the gas-phase oxidative addition Co(CH2CHCH2)(CO)2 + HCl → CoH(CH2CHCH2)Cl(CO)2 was studied in transition-state theory with Eckart tunneling on ωB97M-V//ωB97X-D3(BJ) (remark: this method missed its lab check on rates; may be far slower at low pressure), where its log10 of the rate constant in cm³ molecule⁻¹ s⁻¹ (100 °C, high-pressure limit) equals -18.5, its log10 of the rate constant in cm³ molecule⁻¹ s⁻¹ (200 °C, high-pressure limit) equals -17.4, its log10 of the rate constant in cm³ molecule⁻¹ s⁻¹ (300 °C, high-pressure limit) equals -16.7 and its log10 of the rate constant in cm³ molecule⁻¹ s⁻¹ (400 °C, high-pressure limit) equals -16.1.